DFT results

rev-vdW-DF2 predicts that SiMe4 adsorbed on Ru(0001), with a quarter layer of O in hcp hollows (2×2) (adsorbed as the whole molecule, 0.99 per square nanometre) has a shortest bond from adsorbate H to surface Ru of 2.02 Å.